First-principles data

r2SCAN + SOC run on rhombohedral Sr4N2HBr [R-3m, No. 166] finished: SOC-induced valence-band spin splitting = 0.00 meV, k-linear spin-splitting coefficient of the valence band = 0.00 eV Å, conduction-electron spin splitting = 0.00 meV, CB spin-splitting coefficient α = 0.00 eV Å